melt-quenched amorphous InGaZnO₄ (quench rate 3 K/ps), O atom (bonded to 1 Ga and 2 Zn; 2.95 Å from the defect) at an O vacancy holding one H (charge +1; as H on metal; the missing O was bonded to 3 In; nearest metals In at 2.1 Å, In at 2.1 Å, In at 2.2 Å, Zn at 2.9 Å and Ga at 3.4 Å); DFT (r2SCAN) (remark: such values missed their lab check; a learned potential made the glass); ¹⁷O quadrupole coupling constant (C_Q): 4.81 MHz; EFG asymmetry parameter η: 0.28